Computed values

Compound & Symmetry & Case & Method & Result \\
\hline
NbSb$_{6}$O$_{12}$ & R$\bar{3}$, no. 148 & on the lattice of NbBi6O12 & DFT (PBEsol) & density of states within about 0.4 eV of the Fermi level 0.340 states/eV per atom \\
FeZnPb$_{2}$O$_{6}$ & R3, no. 146 & - & HSE06 hybrid DFT & calculated band gap 0.00 eV \\
CTe$_{2}$ & Pbcn, no. 60 & +0.8% biaxial strain in the (001) plane & HSEsol & calculated smallest direct gap 1.617 eV; hole mass (harmonic mean over directions) 0.492 m_e \\
GaAl$_{2}$B$_{2}$P$_{5}$ & R3m, no. 160 & - & HSE06 hybrid DFT & onset of strong absorption (10 per μm) 3.604 eV; reflectance at 589 nm 25.90 %; refractive index at 589 nm 3.073; extinction coefficient at 589 nm 0.002; refractive index at 193 nm 2.610; extinction coefficient at 193 nm 3.492 \\
C$_{7}$H$_{3}$F$_{2}$As & P2$_{1}$/m, no. 11 & - & r²SCAN+D3(BJ) & calculated band gap 2.36 eV \\
LaTaN$_{2}$O & Fmmm, no. 69 & started as C2/m & HLE17 & onset of strong absorption (10 per μm) 1.477 eV; reflectance at 589 nm 37.91 %; refractive index at 589 nm 3.626; extinction coefficient at 589 nm 1.401; refractive index at 193 nm 2.289; extinction coefficient at 193 nm 0.929 \\
ordered Cd$_{0.25}$Zn$_{0.5}$Hg$_{0.25}$Se$_{0.75}$Te$_{0.25}$ & Cc, no. 9 & - & PET-OMat-S (machine-learned potential) & bulk modulus 45 GPa \\
Ge3Sn2C3 & P-6m2 & - & rev-vdW-DF2 & volume 21.6 Å³ per atom \\
ordered SnZnSe$_{0.5}$Te$_{1.5}$ & P3m1, no. 156 & - & r²SCAN+rVV10 & energy of formation -0.25 eV per atom \\
Fe$_{4}$PdPtB$_{4}$ & P4/m, no. 83 & spins ferromagnetic & DFT (PBEsol) & lattice constant a 5.587 Å; lattice constant c 3.018 Å; density 10.01 g/cm³; mean distance to the nearest neighbour 2.035 Å \\
Y$_{3}$Co$_{7}$Pd$_{2}$ & R$\bar{3}$m, no. 166 & - & DFT (PBEsol) & energy of formation -0.25 eV per atom \\
HfZr$_{2}$S$_{3}$Se$_{3}$ & R3, no. 146 & -1.5% uniaxial strain along [11-20] & r²SCAN+D3(BJ) & hole mass (harmonic mean over directions) 0.321 m_e; energy relative to the unstrained cell 2.206 meV/atom; uniaxial stress, positive in tension -1.906 GPa \\
Cd$_{2}$LuSbO$_{6}$ & C2/m, no. 12 & - & r2SCAN meta-GGA & mean distance from the Cd site to its 5 nearest neighbours 2.337 Å \\
Ge$_{2}$Sn$_{3}$ZnO$_{6}$ & P4mm, no. 99 & at 0.5 GPa & r²SCAN+rVV10 & mean electron mass 0.38 electron masses \\
Si$_{7}$C & Pm, no. 6 & - & r2SCAN meta-GGA & shortest distance from C to its first shell of neighbours 1.944 Å; longest distance from C to its first shell of neighbours 2.096 Å \\
NaInCr$_{2}$O$_{8}$ & C2/m, no. 12 & - & DFT (PBEsol) & calculated band gap 2.26 eV \\